Computed values

H₂O* → OH* + H*, Ru(0001), 1.9 chd nm⁻² precoverage, 1.59 nm² cell, chd: 1,3-cyclohexadiene
functional: optB88-vdW//rev-vdW-DF2
remark: the same calculation in rev-vdW-DF2 missed its lab check on clean surfaces' barriers; the clean surface's cell may differ in width
change in apparent activation energy relative to the clean surface, both measured from the gas phase: -0.11 eV

the reaction Mo((CH3)3CN)2(N(CH3)2)2* → Mo((CH3)3CN)2(CH3NCH2)(N(CH3)2)* + H* on Mo(110) precovered with 5.7 CH3 per nm², 1.75 nm² cell
functional: r²SCAN+rVV10//rev-vdW-DF2
remark: the same calculation in rev-vdW-DF2 missed its lab check on clean surfaces' barriers; getting through the layer probably has a higher barrier; it binds differently on the clean surface
change in apparent activation energy relative to the clean surface, both measured from the gas phase: 4.45 eV

reaction Rh(EtCp)(cod)* → Rh(cyclo[CH2CH2CHCHCH2CHCHCH])(EtCp)* + H* on Rh(111) precovered with 5.7 NH per nm², 1.57 nm² cell, cod: 1,5-cyclooctadiene
functional: r²SCAN+rVV10//rev-vdW-DF2
remark: the same calculation in rev-vdW-DF2 missed its lab check on clean surfaces' barriers; the slab's lower magnetic state isn't used; it binds differently on the clean surface
change in apparent activation energy relative to the clean surface, both measured from the gas phase: 1.00 eV

the reaction CH3OH* → CH3* + OH* on Ir(111) precovered with 1.9 (MeCp) per nm², 1.61 nm² cell
functional: optB88-vdW//rev-vdW-DF2
remark: the same calculation in rev-vdW-DF2 missed its lab check on clean surfaces' barriers; it binds differently on the clean surface; the clean surface's cell may differ in width
change in apparent activation energy relative to the clean surface, both measured from the gas phase: -0.13 eV